formula  symmetry  theory  free-carrier plasma frequency [eV]  rms band velocity at the Fermi level [×10⁵ m/s]  resistivity–mean free path product (ρλ) [×10⁻¹⁶ Ω m²]  ħω_p,min [eV]  ħω_p (max) [eV]  ρ × λ (best axis) [×10⁻¹⁶ Ω m²]
Ba2Pt6SbP  C2/m  r2SCAN  3.44  5.25  23.1  3.19  3.57  21.8
BaRh5P3  Cmcm  r2SCAN  1.97  2.68  36.4  1.80  2.16  31.5
Mg₇Pd₂Zn₂  No. 12  r2SCAN  5.88  9.36  14.0  5.30  6.15  12.7
BaSrCuGe₂Si  No. 69  r2SCAN  1.62  3.98  77.1  1.24  1.92  55.0
Ca₃Rh₈In  No. 160  r2SCAN  4.14  3.59  11.0  3.91  4.26  10.5
DyNiAl₂  No. 63  r2SCAN  3.94  5.18  17.3  3.11  4.76  12.0
Sn2SbO6  P42/mnm  r2SCAN  2.68  3.72  30.3  2.44  2.79  26.7
Sc₄WRu₅  No. 123  r2SCAN  4.84  5.26  12.5  2.76  5.59  9.69
Ti5CrSb2  I4/mcm  r2SCAN  2.21  2.10  23.8  1.75  2.92  13.9
SrMg₂ZnGe  No. 107  r2SCAN  4.19  7.14  20.7  3.78  4.39  19.5
Cs2KNp2S7  I4/mmm  r2SCAN+rVV10  1.20  3.23  121  0.02  1.47  81.0
HfVIr  No. 74  r2SCAN  4.17  4.35  12.6  3.59  4.68  9.82